Simulation summary

DFT-PBEsol run on otherwise H-covered Si(001)-2×1, band of the rock of SiH2 bonded to C and Cl (mixed with the antisymmetric Si-C stretch of C bonded to four Si; skeletal bend at Si bonded to C, Cl and two Si; one mode per cell) at the reacting site after the step SiH2Cl2(g) → SiH2Cl* + Cl* (at the two atoms of one dimer (bare Si and bare C)), 2.4 nm² cell (remark: not checked against measurements; the product may have lower forms) finished: IR intensity per cell with the field normal to the surface = 0.1 km/mol
DFT-PBEsol run on α-cristobalite SiO2(101) with 4.9 single silanols per nm², band of the O-H stretch of hydrogen-bonded OH bonded to Si (the higher in wavenumber of 2 such; one mode per cell) at the reacting site before the step O-Hf(C5H5)(NMe2)2* → O-HfH(C5H5)(NMe2)* + MeN=CH2 (earlier: HfCp(NMe2)3 binds at O-H and loses NMe2 as HNMe2), 1.6 nm² cell (remark: not checked against measurements) finished: IR intensity per cell with the field normal to the surface = 22 km/mol